First-principles data

We ran RPBE on a neutral Sn interstitial in SnSi2Ge3 in #1 (24-atom cell, from the pure elements) (remark: doubtful: it includes the strain energy of another functional's geometry) and found that its defect formation energy is 2.9 eV.

When a neutral Si vacancy in Ta2Si in #140 (24-atom cell, Si-rich) is calculated with GGA-PBE, the defect formation energy is 3.3 eV.

We ran GGA-PBE on a neutral interstitial O atom in NbVN2 in #25 (32-atom cell, from the pure elements) and found that its defect formation energy is 2.9 eV.

When a neutral Mo vacancy (site 2 of 2) in MoN in #194 (32-atom cell, Mo-rich) is calculated with GGA-PBE, the defect formation energy is -0.1 eV.

When a neutral Pt-on-Pd antisite defect in Pt3PdGeSi3 in #6 (32-atom cell, from the pure elements) is calculated with PET-OMAD-S (machine-learned potential), the defect formation energy is -0.2 eV.

We ran LAK on a neutral Al vacancy (site 1 of 2) in InGa2Al2As5 in Cm (30-atom cell, from the pure elements) (remark: doubtful: it includes the strain energy of another functional's geometry) and found that its defect formation energy is 4.3 eV.

We ran GGA-PBEsol on a neutral O vacancy (next to 1 Li and 3 Mn) in Li2MgMn3O8 in #166 (28-atom cell, from the pure elements) and found that its defect formation energy is 4.0 eV.

When a neutral interstitial H atom in GaAs in #36 (under +1% of biaxial strain in the (10-10) plane, 32-atom cell, As-rich) is calculated with GGA-PBEsol, the defect formation energy is 1.6 eV.

We ran RPBE on a neutral Zn vacancy in PbSnZnSe3 in #156 (24-atom cell, from the pure elements) (remark: doubtful: it includes the strain energy of another functional's geometry) and found that its defect formation energy is 0.5 eV.

We ran AM05 on a neutral O vacancy (next to 3 Mg and 3 Zn) in ordered Mg0.5Zn0.5O in #12 (32-atom cell, from the pure elements) (remark: doubtful: it includes the strain energy of another functional's geometry) and found that its defect formation energy is 5.2 eV.

When a neutral Al vacancy (site 3 of 3) in ordered Al1.5Ga0.5O3 in #146 (40-atom cell, from the pure elements) is calculated with PBE+D3 (remark: doubtful: it includes the strain energy of another functional's geometry), the defect formation energy is 12.3 eV.

We ran GGA-PBEsol on a neutral B vacancy in hexagonal HfB2 (24-atom cell, B-rich) (remark: doubtful: it includes the strain energy of another functional's geometry) and found that its defect formation energy is 4.0 eV.

When a neutral Se vacancy (site 1 of 3) in In4Se3S in P3m1 (32-atom cell, from the pure elements) is calculated with MACE-MPA-0+D3(BJ) (machine-learned potential), the defect formation energy is 2.4 eV.

We ran r²SCAN on a neutral O vacancy (1-fold site) in alpha-VSO5 (28-atom cell, from the pure elements) and found that its defect formation energy is 2.9 eV.

We ran GGA-PBEsol on a neutral Ge vacancy (site 2 of 5) in ordered Ge0.625Si0.375 in #8 (32-atom cell, Si-rich) (remark: doubtful) and found that its defect formation energy is 2.4 eV.

We ran rev-vdW-DF2 on a neutral Bi-on-Sb antisite defect in SnBiSbTe4 in #160 (28-atom cell, from the pure elements) and found that its defect formation energy is -0.3 eV.

We ran GGA-PBE on a neutral In-on-Ga antisite defect in ordered In0.5Ga0.25Al0.25N in #156 (32-atom cell, from the pure elements) and found that its defect formation energy is 1.1 eV.

When a neutral interstitial O atom in PdAu in #166 (under +0.8% of biaxial strain in the (0001) plane ({111} on the underlying cubic axes), 32-atom cell, Au-rich) is calculated with WC (remark: doubtful: it includes the strain energy of another functional's geometry), the defect formation energy is 1.0 eV.

When a neutral Si-on-Ge antisite defect in ordered Si0.5Ge0.5O2 in #65 (under -2.25% of biaxial strain in the (001) plane ({001} on the underlying tetragonal axes), 24-atom cell, from the pure elements) is calculated with rSCAN (remark: doubtful: it includes the strain energy of another functional's geometry), the defect formation energy is -3.0 eV.

We ran GGA-PBE on a neutral Pt vacancy (next to 8 Pt and 4 Sn) in Pt6GaSn in P4/mmm (32-atom cell, from the pure elements) and found that its defect formation energy is 0.8 eV.

When a neutral Te-on-Ni antisite defect in NiAs-type NiTe (under +0.5% of biaxial strain in the (0001) plane, 32-atom cell, Te-rich) is calculated with PET-OMAD-S (machine-learned potential), the defect formation energy is 2.5 eV.

We ran AM05 on a neutral Ba vacancy in 4H-Ba0.5Sr0.5MnO3 (40-atom cell, from the pure elements) (remark: not the ground state; doubtful: it includes the strain energy of another functional's geometry) and found that its defect formation energy is 7.8 eV.

We ran r²SCAN+rVV10 on a neutral Sr vacancy in SrMg2Sb2 in #164 (30-atom cell, from the pure elements) (remark: doubtful: it includes the strain energy of another functional's geometry) and found that its defect formation energy is 4.9 eV.

When a neutral Si-on-Ge antisite defect in ordered Ge1.5Si1.5N4 in #174 (28-atom cell, from the pure elements) is calculated with PBE+D3(BJ) (remark: doubtful: it includes the strain energy of another functional's geometry), the defect formation energy is -2.6 eV.

When a neutral interstitial H atom in MgSnAs2 in #160 (28-atom cell, from the pure elements) is calculated with r²SCAN (remark: doubtful: it includes the strain energy of another functional's geometry), the defect formation energy is 0.6 eV.

We ran LDA on a neutral W vacancy in alpha-WSi2 (27-atom cell, Si-rich) and found that its defect formation energy is 2.1 eV.

We ran MACE-MPA-0 (machine-learned potential) on a neutral Si vacancy (site 2 of 7) in HfSi7C8 in #6 (32-atom cell, from the pure elements) (remark: doubtful: the cell, or its vacuum, may be too small for this result) and found that its defect formation energy is 4.9 eV.

When a neutral Te-on-Pb antisite defect (site 2 of 4) in Pb4CdSTe4 in #8 (30-atom cell, from the pure elements) is calculated with GGA-PBEsol, the defect formation energy is 1.7 eV.

We ran MACE-MPA-0 (machine-learned potential) on a neutral W vacancy (site 1 of 2) in ordered W0.5Mo0.5N in #156 (32-atom cell, from the pure elements) and found that its defect formation energy is -0.1 eV.

When a neutral Al-on-Ga antisite defect in GaAlNAs in #156 (36-atom cell, from the pure elements) is calculated with PBE+D4 (remark: doubtful: it includes the strain energy of another functional's geometry), the defect formation energy is -1.1 eV.

We ran GGA-PBEsol on a neutral interstitial Li atom in ordered In0.5Ga0.5P0.5Sb0.5 in #25 (32-atom cell, from the pure elements) and found that its defect formation energy is -0.3 eV.

When a neutral Lu vacancy (site 2 of 2) in ordered LuTa0.5Nb0.5O4 in #3 (24-atom cell, from the pure elements) is calculated with GGA-PBE (remark: doubtful: it includes the strain energy of another functional's geometry), the defect formation energy is 14.0 eV.